Computed values

Crystal & Symmetry & System & Method & Remark & Result \\
\hline
fully OH-passivated Si(111) (one group on each first-layer atom) & - & gain peak (mostly the O-H stretch of OH bonded to Si) in the infrared difference spectrum (after less before, reacting groups only, field normal to the surface, 20 cm-1 line width) of the step O-H* + HfCl4 → O-HfCl3* + HCl, lateral cell size 1.2 nm² & r2SCAN+rVV10 & not checked against measurements; an idealized termination; the product may have lower forms & increase in I$_{IR}$ per cell, reported as one line of the same peak amplitude 5.8 km/mol \\
zinc-blende BP & F-43m & Bi on B's site & HSE06 & spin-orbit coupling matters here, and is left out & (2+/+) thermodynamic transition level above the valence band edge 0.83 eV; (2+/+) thermodynamic transition level below the conduction band edge 1.13 eV; (+/0) thermodynamic transition level above the valence band edge 1.30 eV; (+/0) thermodynamic transition level below the conduction band edge 0.66 eV \\
the reaction Co(iPr-amd)2* → Co(iPr-amd)* + iPr-amd* on Co/Si-terminated CoSi(100) precovered with 1.9 N(CH3)2 per nm² & - & 1.56 nm² cell, iPr-amd: N,N'-diisopropylacetamidinate & RPBE//rev-vdW-DF2 & close to its periodic image, so may depend on the cell's size; the barrier may be far too high, as the path may not begin at the reactant's lowest pose; the surface itself rearranges; the layer rearranges into a higher form than its reference, and a lower one may exist; only an estimate, as no saddle converged; may be bound too weakly, as this method favours another spin; the reactant is unbound in this method, so this means little & barrier height from the adsorbed reactant to the transition state 2.51 eV \\
bare (110) surface of NiAl & - & ordered monolayer of the alkyne C8H6 (R-C≡CH → RCC* + ½ H2, R = phenyl) & BEEF-vdW on rev-vdW-DF2 geometries & not checked against measurements; a small difference, which magnifies errors & differential reaction energy per molecule from 3.46 to 4.33 molecules/nm² (negative = favorable) -0.6 eV \\
O vacancy with added S near the amorphous HfO$_2$/amorphous In$_2$O$_3$ interface & - & in the amorphous In$_2$O$_3$, 6.5 Å away from interface 1 & HISS & one site in one model; a lower structure may be missing; not checked against measurements & E$_b$(S) at constant q = +2 (vs. free S atom, E$_b$ > 0 means bound) 2.55 eV; sulfur binding energy (positive when bound, relative to the free atom) for a midgap Fermi level in amorphous In$_2$O$_3$ 2.55 eV; binding energy of S relative to a free S atom (positive if bound), Fermi level at the CBM of amorphous In$_2$O$_3$ 4.56 eV \\
(101)-oriented alpha-cristobalite SiO$_2$ with a silanol number of 4.9 OH/nm2 (all single silanols) & - & reaction In-O-H* + InMe3 → In-O-InMe2* + CH4 (next cycle's ligand exchange; following O-H* + InMe3 → O-InMe2* + CH4 and then O-InMe2* + H2O → O-InMe(OH)* + CH4 and then O-InMe(OH)* + H2O → O-In(OH)2* + CH4; the grafted In is bonded to one O and one OH of the surface), periodic cell with a 1.63 nm² cross section & transition-state theory on rev-vdW-DF2//r2SCAN+rVV10 & r2SCAN+rVV10 missed its lab check on barriers; the reference surface relaxed to a lower form; the starting fragment isn't quite the equation's & log10 reaction rate (s⁻¹ per free site, from the gas, 1 Torr, 100 °C) -0.5; log10 reaction rate (s⁻¹ per free site, from the gas, 1 Torr, 200 °C) -0.5; log10 reaction rate (s⁻¹ per free site, from the gas, 1 Torr, 300 °C) -0.6; log10 reaction rate (s⁻¹ per free site, from the gas, 1 Torr, 400 °C) -0.6; log10 k for the surface reaction of the adsorbed reactant (k in s⁻¹, 100 °C) 4.2; log10 k for the surface reaction of the adsorbed reactant (k in s⁻¹, 200 °C) 5.9 \\
Al3 Nb1 & #139 & Zr$_{Nb}$ defect, chemical potentials bounded by the elemental phases or spontaneous vacancy formation, competing compounds not considered & RPBE on r2SCAN geometries & not checked against measurements & dissolution energy of Zr from bulk Zr (Nb-rich) 0.02 eV; dissolution energy of Zr from bulk Zr (Al-rich) -1.65 eV \\
hydroxylated m-HfO$_2$($\bar{1}$11) with 2.3 terminal and 2.3 bridging OH groups per nm² & - & reaction O-H* + TaCl5 → O-TaCl4* + HCl (first ligand exchange), 1.31 nm² slab cell & r2SCAN+rVV10 & this method missed its lab check on barriers; other bonds change too; the path ends above the lowest product, and the step's own rise may be far lower; the saddle may be that of another motion & max(E$_j$ − E$_i$) over all states i and later states j of the reaction path, including the desorbed state 1.81 eV \\
O vacancy with added H near the amorphous Al$_2$O$_3$/amorphous SiO$_2$ interface & - & in the amorphous Al$_2$O$_3$, 1.2 Å away from interface 2 & HISS & one site in one model; a lower structure may be missing; not checked against measurements & hydrogen binding energy (positive when bound, relative to the free atom) for a midgap Fermi level in amorphous Al$_2$O$_3$ 2.51 eV \\
bare hexagonal La2O3(0001) & - & C atom (in C5H7O2; bonded to 3 H and C; one of 2 alike) of reacted acetylacetone (enol) (split into C5H7O2 (on La) and H (on O)), coverage 0.83 per nm² & r2SCAN ΔSCF on r2SCAN+rVV10 geometries & its lab check passed, but had no case like this; other products may be lower; a little less sure, as it converged slowly & E$_B$(C 1s) (adsorbate-free surface E$_{vac}$ = 0, calibrated to one experimental line) 289.93 eV \\
4H-SiC & P63mc & F on C's site next to Ti on Si's site, 4H polytype, charge +1, on the C site with 4 Si at 1.88 to 1.90 Å and the Si site with 4 C at 1.88 to 1.89 Å, atom: C with 3 Si at 1.86 to 1.88 Å and 1 Ti at 1.98 Å, 2.0 Å from the defect & r2SCAN ΔSCF & such values missed their lab check & C 1s BE shift referenced to the same crystallographic site in the pristine host -0.07 eV; C 1s XPS chemical shift vs. the mean of all carbon sites in the defect-free crystal -0.10 eV; C 1s initial-state CLS vs. the equivalent site in defect-free bulk 0.13 eV; final-state contribution to the C 1s core-level shift relative to the same site in the perfect crystal -0.20 eV \\
Mo1 Si2 & #180 & C40-type, [0001] tensile loading, transverse and shear stresses relaxed & r2SCAN & treated as a metal, though r2SCAN gives it a small gap; past the first instability in r2SCAN & ε$_{trans}$ (⊥ load, ⊥ [2$\bar{1}$$\bar{1}$0]) at ε$_{axial}$ = +15% -2.7 %; ε$_{trans}$ (⊥ load, ⊥ [2$\bar{1}$$\bar{1}$0]) at ε$_{axial}$ = +17.5% -2.9 %; ε$_{trans}$ (⊥ load, ⊥ [2$\bar{1}$$\bar{1}$0]) at ε$_{axial}$ = +20% -3.1 %; ε$_{trans}$ (⊥ load, ⊥ [2$\bar{1}$$\bar{1}$0]) at ε$_{axial}$ = +22.5% -3.2 %; ε$_{trans}$ (⊥ load, ⊥ [2$\bar{1}$$\bar{1}$0]) at ε$_{axial}$ = +25% -3.3 %; ε$_{trans}$ (⊥ load, ⊥ [2$\bar{1}$$\bar{1}$0]) at ε$_{axial}$ = +27.5% -3.5 % \\
NH$_2$- and NH-covered beta-phase Si$_3$N$_4$(0001) (6.0 and 6.0 per nm², respectively) & - & C atom (in C12H29N3Ta; bonded to 2 H, N and C; one of 4 alike) of the adsorbed product of the step N-H* + Ta(NtBu)(NEt2)3 → N-Ta(NtBu)(NEt2)2* + HNEt2, θ = 0.67 nm⁻² & PBEsol ΔSCF on r2SCAN+rVV10 geometries & not checked against measurements; the product may have lower forms & core-level C 1s binding-energy shift (relative to C bonded to 2 H, N and C in gaseous Ta(NtBu)(NEt2)3, a mean over 6 such atoms) -0.84 eV \\
amorphous In-Ga-Zn oxide (In:Ga:Zn = 10:1:1) & - & O atom (bonded to 2 In and 1 Zn; 3.26 Å from the defect) at an O vacancy (charge 0; the missing O was bonded to 3 In and 1 Zn; nearest metals In at 2.1 Å, In at 2.1 Å, Zn at 2.6 Å, In at 2.9 Å and Zn at 3.7 Å) & r2SCAN & not checked against measurements; a learned potential made the glass; with the core hole its sign may differ & initial-state ΔBE(O 1s) vs. the O mean in the defect-free film -0.72 eV; defect-induced initial-state shift in the O 1s binding energy of the same atom -0.23 eV \\
C transport along the (11$\bar{2}$3)/[1$\bar{1}$00] symmetric tilt grain boundary in hexagonal close-packed Ru & - & - & PBEsol & the same calculation in r2SCAN missed its lab check & barrier to interstitial diffusion of C along [1$\bar{1}$00] 0.55 eV; barrier to interstitial diffusion of C along [11$\bar{2}$$\bar{2}$] 1.06 eV \\
gaseous BMeEt & - & name: ethyl(methyl)boron & binary-encounter-Bethe (BEB) theory on G0W0 levels//ωB97X-D3(BJ) & not checked against measurements & incident electron energy at maximum ionization cross section 69 eV \\
amorphous mixed oxide of indium, gallium and zinc in the atomic proportions 5:1:3 & - & O atom (bonded to 2 Ga and 2 Zn; 2.86 Å from the defect) at an O vacancy holding one H (charge +1; as H on metal; the missing O was bonded to 3 In and 1 Zn; nearest metals Zn at 1.9 Å, In at 2.1 Å, In at 2.2 Å, In at 2.8 Å and Zn at 3.0 Å) & HSE06 on r2SCAN geometries & such values missed their lab check; a learned potential made the glass & oxygen-17 quadrupolar coupling C_Q 1.58 MHz \\
amorphous mixed oxide of indium, gallium and zinc in the atomic proportions 1:3:2 & - & hydroxyl's H at interstitial H (charge -1; with two electrons trapped on metals) & HSE06 on r2SCAN geometries & such values missed their lab check, which had only other elements; a learned potential made the glass; some sites may ionize in a larger cell; some sites include a lasting rearrangement of the glass; most sites are probably less stable than at charge +1 & mean magnitude of the ²H quadrupolar coupling constant C_Q over the 4 sites whose O is bonded to 1 In and 1 Zn 0.257 MHz \\
the reaction Ni(dmap)2* → Ni(dmap)* + dmap* on Ni/Si-terminated NiSi(111) precovered with 2.6 H per nm² & - & 1.54 nm² cell, dmap: 1-dimethylamino-2-propoxide & RPBE//rev-vdW-DF2 & - & barrier height from the adsorbed reactant to the transition state 0.15 eV; transition-state energy relative to the gas-phase reactant -1.73 eV \\
ordered In$_{0.5}$Al$_{0.5}$P & #115 & substitutional vanadium impurity at the indium site & r2SCAN with HSE06 band edges & this method missed its lab check on levels & zero-phonon energy for hole capture at a centre of charge -1 1.79 eV; reorganization energy for hole capture by the q = -1 defect 0.13 eV; PL FWHM (300 K, hole capture, initial charge -1) 0.20 eV \\
vacuum-separated ZrO$_2$ (101) slab containing 6 cation planes and constructed from the non-centrosymmetric orthorhombic structure (space group Pca2_1) & - & [001] polar axis, 1×2 in-plane supercell, 1 extra O²⁻ on the positive surface and 1 missing from the negative surface per 74 Å² & PBEsol on r2SCAN+rVV10 geometries & not checked against measurements & E$_{vac}$(P+ face) − E$_{vac}$(P− face) 0.23 eV \\
the reaction Ni(CH2CHCH2)(Cp)* → Ni(cyclo[CCHCHCHCH])(CH2CHCH2)* + H* on Ni-terminated δ-Ni2Si(100) (axes b < a < c) precovered with 2.9 N(CH3)2 per nm² & - & 1.05 nm² cell & optB88-vdW//rev-vdW-DF2 & the same calculation in rev-vdW-DF2 missed its lab check on clean surfaces' barriers; the layer rearranges into a higher form than its reference, and a lower one may exist; it binds differently on the clean surface & ΔE$_{TS}$ relative to the clean surface (gas-phase reference for both) 1.29 eV \\
reactant complex of the gas-phase protolysis Nb((CH3)3CN)(N(CH3)2)3 + CH3CH(CH3)OH → Nb(CH3CH(CH3)O)((CH3)3CN)(N(CH3)2)2 + HN(CH3)2 & - & multiplicity = 1 & ωB97X-D3(BJ) & - & d(Nb–N) for the bond broken by the reaction 2.01 Å; Mayer bond order of the Nb–N bond broken in the reaction 0.78; d(H–O) for the bond broken by the reaction 0.97 Å; Mayer bond order of the H–O bond broken in the reaction 0.93; Nb-O internuclear distance for the bond formed in going from reactants to products 3.93 Å; MBO of the Nb–O bond that forms in the reaction 0.03 \\
amorphous mixed oxide of indium, gallium and zinc in the atomic proportions 1:4:1 & - & In atom (bonded to 5 O at 2.06 to 2.20 Å), quenched structure 3, no defects & HSE06 on r2SCAN geometries & such values missed their lab check, which had only other elements; a learned potential made the glass & ¹¹⁵In quadrupolar coupling constant C_Q 309 MHz \\